Task: estimate the DFT-r2SCAN result for LiB5O7(OH)2 in P2_1/c, no. 14.
Answer: distance to the next valence band 0.00 eV

Task: estimate the DFT-r2SCAN result for Na6Zn(SO4)4·2H2O in P-1.
Answer: distance to the next valence band 0.01 eV

Q: What does DFT-r2SCAN give for LaCdPO in R-3m, no. 166?
A: The distance to the next valence band is 0.00 eV.

Q: What does r2SCAN+rVV10 give for C7H10N2O2 in P-1, no. 2?
A: The distance to the next valence band is 0.00 eV.